We ran PBEsol on the (110) facet of NaCl-type PuBi (8.9 Å slab) (remark: not the ground state) and found that its surface energy is 1.0 J/m2. We ran HSE06 on Sc substituting for Y in YNiAl5 in P4/mmm (1 in 4) and found that its substitution energy is 0.0 eV. We ran SevenNet-l3i5 (machine-learned potential) on Hg_Al (site 1 of 2) in GaAl3As4 in I-42m (1 of 12 replaced) and found that its substitution energy is 1.4 eV. When Au_Hf^{0} in HfZrAu2 in P4mm (32-atom simulation cell, with respect to the elemental phases) is calculated with PET-OMat-S (machine-learned potential), the formation energy is 1.3 eV.